Q: What does transition-state theory on r²SCAN+rVV10 give for the reaction [C6H5FN]* + MoCl5 → Cl* + [C6H5FN]MoCl4* at a full inhibitor layer of FC6H4NH2 (bound by FC6H4NH2 → C6H5NF* + ½ H2; 2.7 per nm²) on bare tungsten(110) (A = 1.48 nm², P = 10 Pa) (remark: not checked against measurements; each molecule is taken to wait as the bound ion; from a constrained structure, not a true saddle; the adsorbed precursor is ionized, so this holds only at about one per cell; with estimated vibrations)?
A: The activation energy of the reaction from the adsorbed state, from the local Arrhenius slope at 400 °C is 0.80 eV, the log10 of the pre-exponential factor for the reaction from the adsorbed state in s⁻¹ at 400 °C is 11.4, the log10 of the rate constant from the adsorbed state in s⁻¹ at 400 °C is 5.4 and the log10 of the gross forward rate per site in s⁻¹ at 400 °C, not corrected for the reverse reaction is 4.0.

Task: estimate the optB88-vdW//r²SCAN+rVV10 result for the reaction Mo(PhEt)2 → Mo(PhEt)* + PhEt (with further changes of bonds; Mo(PhEt)2 = bis(ethylbenzene)molybdenum) on dried a-SiO<sub>2</sub> with strained, exposed Si sites and 1.4 free OH/nm² (supercell area of 1.45 nm²) (remark: not checked against measurements; one patch of a glass that a learned potential made; other bonds change too; the slab has a lower form).
Answer: reaction energy from the separated reactants to the adsorbed products -1.22 eV, ΔE<sub>rxn</sub> (separated reactants → separated products) -0.32 eV and energy required to desorb the gaseous product 0.90 eV